Within ωB97M-V without VV10//ωB97X-D3(BJ), gaseous SiF3Br (name: bromotrifluorosilane) is found to have a dipole moment of 0.85 D and a mean static electronic polarizability of 6.36 Å³.

gaseous InCl(OiPr) (name: chloro(isopropoxo)indium) was studied in ωB97M-V without VV10//ωB97X-D3(BJ), where its dipole moment equals 3.90 D.

Within scalar-relativistic r²SCAN, an isolated pair of neutral O and Rb atoms (lowest electronic state found, positive if the Rb end is positive) is found to have a dipole moment (0.15 Å apart) of 0.36 D, a dipole moment (0.2 Å apart) of 0.18 D, a dipole moment (0.25 Å apart) of -0.59 D, a dipole moment (0.3 Å apart) of -0.28 D, a dipole moment (0.35 Å apart) of 0.13 D and a dipole moment (0.4 Å apart) of 0.15 D.

a free pair of neutral lanthanum and thallium atoms (lowest state found, positive when the dipole vector (− to +) points toward Tl) was studied in scalar-relativistic r²SCAN, where its dipole moment (1.5 Å apart) equals -7.03 D, its dipole moment (1.6 Å apart) equals -7.36 D, its dipole moment (1.8 Å apart) equals -7.45 D, its dipole moment (2 Å apart) equals -7.19 D, its dipole moment (2.2 Å apart) equals -6.90 D and its dipole moment (2.4 Å apart) equals -2.16 D.

Within scalar-relativistic r²SCAN, a free pair of neutral carbon and ruthenium atoms (lowest state found, positive when the dipole vector (− to +) points toward Ru) is found to have a dipole moment (0.45 Å apart) of -1.84 D, a dipole moment (0.5 Å apart) of -2.52 D, a dipole moment (0.6 Å apart) of -3.01 D, a dipole moment (0.7 Å apart) of -2.89 D, a dipole moment (0.8 Å apart) of 1.32 D and a dipole moment (0.9 Å apart) of 1.93 D.

gaseous TeH(NMe2) (name: (dimethylamido)hydridotellurium) was studied in ωB97M-V without VV10//ωB97X-D3(BJ), where its dipole moment equals 0.91 D.

Within PBE0-D3(BJ), gaseous PtO2 is found to have a dipole moment of 0.00 D, a HOMO energy of -8.91 eV, a theoretical HOMO-LUMO gap of 4.02 eV, a zero-point energy of 14.2 kJ/mol and a standard entropy at 298 K of 262 J/(mol K).

Within scalar-relativistic r²SCAN, an isolated pair of neutral Co and Cd atoms (lowest electronic state found, positive if the Cd end is positive) is found to have a dipole moment (0.3 Å apart) of 1.37 D, a dipole moment (0.35 Å apart) of 1.50 D, a dipole moment (0.4 Å apart) of 1.92 D, a dipole moment (0.45 Å apart) of 1.09 D, a dipole moment (0.5 Å apart) of 0.70 D and a dipole moment (0.6 Å apart) of 1.44 D.

an isolated pair of neutral Cd and Lu atoms (lowest electronic state found, positive if the Lu end is positive) was studied in scalar-relativistic r²SCAN, where its dipole moment (1.5 Å apart) equals 3.60 D, its dipole moment (1.6 Å apart) equals 3.58 D, its dipole moment (1.8 Å apart) equals 3.35 D, its dipole moment (2 Å apart) equals 3.11 D, its dipole moment (2.2 Å apart) equals 0.87 D and its dipole moment (2.4 Å apart) equals 0.77 D.

Within ωB97X-D3(BJ), gaseous Hf(OC6H5)(CH3O)(MeCp)2 is found to have a dipole moment of 2.42 D.

a free pair of neutral hydrogen and phosphorus atoms (lowest state found, positive when the dipole vector (− to +) points toward P) was studied in scalar-relativistic r²SCAN, where its dipole moment (0.25 Å apart) equals -0.70 D, its dipole moment (0.3 Å apart) equals -0.64 D, its dipole moment (0.35 Å apart) equals -0.63 D, its dipole moment (0.4 Å apart) equals -0.67 D, its dipole moment (0.45 Å apart) equals -0.75 D and its dipole moment (0.5 Å apart) equals -0.83 D.

Within PBE0-D3(BJ), gaseous SeH(NCO) is found to have a dipole moment of 2.38 D, a HOMO energy of -6.94 eV, a theoretical HOMO-LUMO gap of 5.14 eV, a zero-point energy of 54.5 kJ/mol, a standard entropy at 298 K of 304 J/(mol K) and a harmonic wavenumber of the strongest infrared band of 2348 cm-1.

an isolated pair of neutral S and I atoms (lowest electronic state found, positive if the I end is positive) was studied in scalar-relativistic r²SCAN, where its dipole moment (0.25 Å apart) equals 4.46 D, its dipole moment (0.3 Å apart) equals 0.79 D, its dipole moment (0.35 Å apart) equals 4.16 D, its dipole moment (0.4 Å apart) equals -2.93 D, its dipole moment (0.45 Å apart) equals -2.68 D and its dipole moment (0.5 Å apart) equals -3.04 D.

gaseous AlC2H8N, the monomer of Al3(NMe2)3H6 (from the crystal with space group P21/c, 4 formula units per primitive cell) was studied in rev-vdW-DF2, where its dipole moment equals 1.05 D and its lowest harmonic wavenumber equals 203 cm-1.

gaseous RhCp(N2) (name: (cyclopentadienyl)(dinitrogen)rhodium) was studied in ωB97M-V without VV10//ωB97X-D3(BJ) (remark: a ground state's spin is unsure), where its dipole moment equals 0.27 D.

Within scalar-relativistic r²SCAN, a free pair of neutral magnesium and iron atoms (lowest state found, positive when the dipole vector (− to +) points toward Fe) is found to have a dipole moment (1 Å apart) of 3.27 D, a dipole moment (1.1 Å apart) of 3.10 D, a dipole moment (1.2 Å apart) of 1.82 D, a dipole moment (1.3 Å apart) of 0.44 D, a dipole moment (1.4 Å apart) of -0.04 D and a dipole moment (1.5 Å apart) of 0.13 D.